## gas-phase reaction InMe3(SMe2) → InMe3 + Me2S
PBE0-D3(BJ) results
initial-state In-S bond length for the ligand that is lost: 2.789 Å
total bond order to the leaving ligand (Wiberg-Mayer analysis): 0.38
relaxed force constant of the bond that breaks: 37 N/m
QTAIM charge of the leaving ligand in the reactant: 0.10 e
D_e (frozen fragment geometries): 68 kJ/mol

## polar Pca2₁ ZrO2 with cation-site fractions of 3.12% Mg and 3.12% W, stress-free, one quasi-random Zr30MgWO64 cell, single domain, axis 1 the long one and 3 along the polarization as counted from fluorite
r2SCAN+rVV10 results
remark: not checked against measurements
elastic constant C44: 84 GPa
elastic constant C55: 84 GPa
elastic constant C66: 119 GPa

## Zn at the Σ5 symmetric tilt grain boundary on the (210) plane with [001] tilt axis in fcc Ir, one solute atom per 0.83 nm²
RPBE results
remark: only its sign in r2SCAN was checked against measurements; the fracture surfaces are metastable
Δ(2γ_int) per solute atom in the Rice-Wang model, solute at its most stable site on either fracture surface (negative = embrittling): -1.18 eV

## the reaction CHCN* → CH* + CN* on Mo(110)
optB88-vdW//rev-vdW-DF2 results
remark: not checked against measurements
ΔE_rxn (species adsorbed separately): -0.98 eV

## Cp adsorbed on Rh(111) precovered with 4.0 CO per nm², 1.01 nm² cell
rev-vdW-DF2 results
Bader charge on the adsorbate (net): 0.04 e
adsorption-induced work function change: -0.83 eV
top harmonic vibrational frequency of the adsorbed species: 3108 cm-1

## amorphous In-Ga oxide (In:Ga = 1:1), 15 O atoms (those within 4 Å of the defect) at an O vacancy holding one H (charge -1; as H on metal; the missing O was bonded to 1 In and 2 Ga; nearest metals Ga at 1.9 Å, Ga at 2.0 Å, In at 2.2 Å, In at 3.1 Å and Ga at 3.2 Å)
DFT-r2SCAN results
remark: not checked against measurements; a learned potential made the glass; it may ionize in a larger cell; metals trap two of the electrons, and in HSE06 such forms are almost never as stable as charge +1; without the cell's charged background, about 0.2 eV higher per unit of positive charge
mean initial-state O 1s core-level shift (CLS) in binding energy vs. the same atoms without the defect: -0.02 eV

## the reaction CH3N* → CH2N* + H* on Si/Ti-terminated C54-TiSi2(131) (axes a < b < c)
rev-vdW-DF2 results
remark: this method missed its lab check
transition-state energy relative to the adsorbed reactant: 0.77 eV

## oxygen-vacancy–hydrogen complex near the interface of an amorphous HfO2 film on amorphous SiO2, 1.2 Å into the amorphous HfO2 from interface 1
DFT-r2SCAN results
remark: one site in one model; the glass itself may hold the carrier; includes a wider rearrangement of the stack; its rebonding leaves an atom further out short of a bond; its depth differs with its charge; the same calculation in HSE06 missed its lab check
thermodynamic charge-state transition energy (+1/-1) measured from the valence band top of amorphous HfO2: 3.77 eV